At the r2SCAN on r2SCAN+rVV10 geometries level, a Hf atom (bonded to 4 N, and to 2 Ir of the surface) of intact adsorbed Hf(NMe2)4 on clean (111) surface of iridium (coverage 0.98 per nm²) shows a Bader charge on Hf in the ground state of 2.28 e, a Hf Bader charge (core-hole state, incl. hole charge) of 2.18 e and a screening electrons gained by the adsorbate with the core hole (Bader count, which overstates charge transfer) of 0.86.
According to r2SCAN meta-GGA, a Hf atom (bonded to 4 O at 1.94 to 2.08 Å and 1 F at 2.06 Å; bonded to the added F; 3.4 Å into the monoclinic HfO2(010) from the electrode's outer plane) at interstitial F (2.0 Å into the monoclinic HfO2(010) from the electrode's outer plane) in a stack of m-phase HfO2(010) film between TiN(001) contacts (remark: one small model of the interface; the stack has a lower, rebuilt form; includes a wider rearrangement of the stack; atoms move off their sites) has a Bader charge on Hf in the ground state of 2.65 e and a change in the atom's electron count on creating its core hole, for bands within about 1 eV of the Fermi level of 0.63.
At the r2SCAN on r2SCAN+rVV10 geometries level, a Hf atom (in Cl2H3HfN2; bonded to 2 N and 2 Cl, and to 4 N of the surface) of the adsorbed product of the step N-HfCl3* + N2H4 → N-HfCl2(NHNH2)* + HCl (earlier: HfCl4 binds at N-H and loses Cl as HCl) on (0001) face of beta-Si3N4 bearing 6.0 NH2 and 6.0 NH species per square nanometre (coverage 0.67 per nm²) (remark: the product may have lower forms) shows a Bader charge on Hf in the ground state of 2.44 e, a Hf Bader charge (core-hole state, incl. hole charge) of 2.43 e and a screening electrons gained by the adsorbate with the core hole (Bader count, which overstates charge transfer) of 0.54.
According to r2SCAN on r2SCAN+rVV10 geometries, a Hf atom (in Cl3Hf; bonded to 3 Cl, and to 2 O of the surface) of the adsorbed product of the step O-H* + HfCl4 → O-HfCl3* + HCl on Si(100)-(2×1), with one OH and one H on each dimer, and every OH on the same side of the row (coverage 0.85 per nm²) (remark: the product may have lower forms) has a Bader charge on Hf in the ground state of 2.44 e.
According to r2SCAN on r2SCAN+rVV10 geometries, a surface Hf atom (bonded to 6 O, and to C of the adsorbate; 1.5 Å below the adsorbate-free surface's top heavy atom) beside intact adsorbed InMe3 on hydroxylated m-HfO2(-111) with terminal and bridging OH coverages of 2.3 and 2.3 nm⁻² (coverage 0.76 per nm²) has a Bader charge on Hf in the ground state of 2.62 e and a Hf Bader charge (core-hole state, incl. hole charge) of 2.71 e.
According to r2SCAN meta-GGA, Ga on Hf's site next to interstitial H in HfZrO4 [Pc] (polar orthorhombic phase, Hf and Zr in alternate (001) planes, charge -2, atom: Hf with 1 H at 1.98 Å and 7 O at 2.06 to 2.47 Å, 2.0 Å from the defect) has a ground-state Bader charge of Hf of 2.59 e and a Δq_Bader(Hf) relative to the pristine bulk of -0.08 e.
According to r2SCAN on r2SCAN+rVV10 geometries, a Hf atom (in C6H20HfLaN3O2; bonded to O and 3 N) of the adsorbed product of the step La-O-H* + Hf(NMe2)4 → La-O-Hf(NMe2)3* + HNMe2 (earlier: LaCp3 binds at O-H and loses Cp as CpH, then H2O replaces the grafted group's Cp with OH, releasing CpH (twice)) on (101) surface of α-cristobalite SiO2 with a single-silanol density of 4.9 nm⁻² (coverage 0.61 per nm²) (remark: the product may have lower forms) has a Bader charge on Hf in the ground state of 2.33 e.
According to r2SCAN meta-GGA, Hf_In in InGaZnO4 [No. 10] (Ga and Zn ordered in rows, charge +1, on the In site with 6 O at 2.17 to 2.23 Å, atom: Hf with 7 O at 2.07 to 2.33 Å, part of the defect) has a ground-state Bader charge of Hf of 2.66 e.